Computed values

Sr2Pd2Ag in Immm | LDA | 58.4 nm reflectivity calculated with time-dependent DFT 4.6 % | 30.4 nm reflectivity calculated with time-dependent DFT 1.12 % | absorption length at 58.4 nm (TDDFT) 10.6 nm | absorption length at 30.4 nm (TDDFT) 15.6 nm
Ca2TiGeO6 in P21/c | r²SCAN | net spin moment 0.00 Bohr magnetons per atom
Hg3PCl3 in P-3m1, trigonal | r2SCAN+rVV10 | crystallographic density Dx 6.69 g/cm³ | ΔE vs. competing phases 37 meV/atom | E_coh 2.01 eV/atom
Bi2SnTe2F in P-3m1 | r²SCAN | atomic volume 31.6 A^3/atom
CuAu-I AlGaAs2 | HSE06 | computed bandgap 1.79 eV
BeAg2Te2 in P-4m2, tetragonal | HSE06 | computed bandgap 0.85 eV
Os2NiW in Cmcm, orthorhombic | r²SCAN | formation energy per atom -0.07 eV/atom
KRbI2Br4 in P-1, triclinic | r2SCAN+rVV10 | crystallographic density Dx 3.90 g/cm³ | E_coh 2.35 eV/atom